Calculated properties

Q: What does DFT-PBEsol give for intermetallic La$_5$Bi$_3$ (P6$_3$/mcm, no. 193)?
A: The average DOS within approximately ±0.4 eV of the Fermi level is 1.052 states/eV per atom.

Task: estimate the DFT-PBEsol result for KPH (P1, no. 1) (+1.5% uniaxial strain parallel to [100]).
Answer: longest K bond length in the first coordination shell 2.731 angstrom and average lateral strain 0.002 %

Q: What does r2SCAN+rVV10 give for VNi (I41/amd)?
A: The atomic volume is 12 A^3/atom.

Task: estimate the SOGGA11 result for intermetallic CrAl$_3$ (I4/mmm, no. 139) (+1% uniaxial strain parallel to [001]) (remark: not the ground state).
Answer: magnetization M 0.5 μ_B/atom

Q: What does M11 give for MnS6F2 (C2/m)?
A: The largest on-site spin moment is 4.787 Bohr magnetons.

Q: What does DFT (LDA) give for the yttrium nickel telluride Y$_5$NiTe$_4$ (I4/m, no. 87) (remark: doubtful: it includes the strain energy of another functional's geometry)?
A: The formation energy from the elements is -1.2 eV atom⁻¹.

Task: estimate the PET-OMat-S+D3(BJ) (machine-learned potential) result for Cs2SCl2Br4 (I4/mmm).
Answer: formation energy from the elements -1.2 eV atom⁻¹

Q: What does DFT-PBEsol give for MgCdZn2O4 (Cmmm)?
A: The computed band-gap energy is 0.9 eV.

Task: estimate the DFT-HSE06 result for MgBH$_5$ (C2/c, no. 15).
Answer: crystallographic density D$_x$ 1.069 g/cm³, average nearest-neighbor distance ⟨d$_{NN}$⟩ 1.385 angstrom, lattice constant a 6.404 angstrom, b 6.926 angstrom, c-axis lattice parameter 6.435 angstrom and conventional-cell β 119.1 deg

Q: What does DFT-r2SCAN give for Mg3Cu4Ga (I4/mmm)?
A: The crystallographic density D$_x$ is 5.699 g/cm³, the average nearest-neighbor distance ⟨d$_{NN}$⟩ is 2.625 angstrom, the lattice constant a is 4.337 angstrom, the c-axis lattice parameter is 12.30 angstrom and the average distance from the Ga site to its 8 nearest neighbors is 2.603 angstrom.

Task: estimate the DFT-r2SCAN result for Ga$_3$BN$_2$Sb$_2$ (Pm, no. 6).
Answer: computed band-gap energy 0.0 eV

Task: estimate the SCAN result for HgScAlSe$_2$Te$_2$ (C2, no. 5) (remark: doubtful: it includes the strain energy of another functional's geometry).
Answer: formation energy from the elements -0.8 eV atom⁻¹

Q: What does DFT-PBEsol give for intermetallic TiWMoCo (Imm2, no. 44)?
A: The Poisson's ratio from the Hill-averaged bulk and shear moduli is 0.344, the polycrystalline longitudinal sound velocity is 5.324 km/s, the polycrystalline shear wave velocity is 2.598 km/s and the elastic-constant Debye temperature T$_D$ is 358.2 K.

Q: What does DFT-PBEsol give for intermetallic PdAu$_5$Zn$_4$ (Cmmm, no. 65) (lattice parameters set to PdAu$_5$Cu$_4$ values)?
A: The bulk elastic modulus is 206 GPa.

Task: estimate the OFR2 result for NbMo$_3$SSe$_7$ (P3m1, no. 156).
Answer: computed band-gap energy 0.0 eV

Task: estimate the HSE06+D3 result for the strontium bismuth oxide SrBi$_2$O$_4$ (C2/m, no. 12) (ε$_{biax}$ = -1% in the (100) plane).
Answer: longest Bi bond length in the first coordination shell 2.251 angstrom and perpendicular strain ε$_⊥$ along the (100) normal 0.197 %

Task: estimate the r2SCAN+D3(BJ) result for Sb$_2$S$_3$ (P2$_1$/m, no. 11).
Answer: optical absorption threshold at 10 per micron 1.601 eV, R(589 nm) 47.02 %, real part of the complex refractive index at 589 nm 4.556, extinction coefficient κ (λ = 589 nm) 1.879, real part of the complex refractive index at 193 nm 1.287 and extinction coefficient κ (λ = 193 nm) 1.962
Experimentally, Sb2S3 (Pnma) has a refractive index of 3.308 (at 1550 nm, crystalline state, ellipsometry).

Task: estimate the DFT-PBEsol result for CdAlAsTe (R3m, no. 160) (lattice parameters set to CdAlSbTe values).
Answer: elastic tensor component C$_{44}$ 20.14 GPa, Poisson's ratio from the Hill-averaged bulk and shear moduli 0.204, polycrystalline longitudinal sound velocity 3.579 km/s, polycrystalline shear wave velocity 2.182 km/s and elastic-constant Debye temperature T$_D$ 227.2 K

Q: What does DFT-PBEsol give for K2NiBr4 (I4/mmm) (remark: doubtful)?
A: The formation energy from the elements is -1.2 eV atom⁻¹.

Task: estimate the DFT (LDA) result for Si$_7$C$_5$Ge$_2$ (R3m, no. 160).
Answer: formation energy from the elements 0.1 eV atom⁻¹

Q: What does DFT-r2SCAN give for GdPtPO (P4/nmm, no. 129)?
A: The formation energy from the elements is -2.0 eV atom⁻¹.

Q: What does DD-r2SCANH give for Ba$_3$As$_2$S$_8$ (P$\bar{3}$m1, no. 164) (ε$_{biax}$ = -1.5% in the (0001) plane)?
A: The computed minimum vertical band gap is 2.610 eV and the median optical transition energy is 7.747 eV.

Q: What does DFT-HSE06 give for ordered Mg$_{0.2}$Zn$_{0.8}$Se$_{0.4}$Te$_{0.6}$ (R3m, no. 160) (-2% uniaxial strain parallel to [11$\bar{2}$0])?
A: The computed band-gap energy is 1.5 eV.

Task: estimate the DFT-PBEsol result for rhombohedral BiAlO3 (R3c) (+1% biaxial strain in the (10-10) plane).
Answer: atomic volume 11 A^3/atom